Computed values

Compound, System, Functional, Remark, "Solution energy per indium atom from bixbyite In₂O₃, releasing monoclinic HfO₂ [eV per In]", E_vac offset change vs. undoped film (dopant-side face − far face) [eV]
unsupported 6-cation-layer (100) slab cleaved from ferroelectric o-HfO₂ (Pca21), "polar axis [001], bare (1×2) slab, 2 In on Hf sites and 1 oxygen vacancy per 51 Å², dopants in the topmost cation layer", PBEsol on r2SCAN+rVV10 geometries, not checked against measurements; the doped film is only metastable, 0.135, -0.13